* CaZn₂S₂Se (P3m1, #156): mBJ average electron effective mass 0.28 mₑ
* Sn₂ZrTiO₆ (P4mm, #99): PBEsol volume per atom 13.4 Å3/atom
* Ti₃FeAl₂B (Fd3̄m, #227): PBE highest spin magnetic moment among all atomic sites 0.000 μ_B
* CaSb2O6 (P-31m), on the lattice of PbSb2O6: PBEsol mean electronic dielectric constant ε_∞ 3.643, directionally averaged long-wavelength refractive index 1.909, n_e − n_o -0.234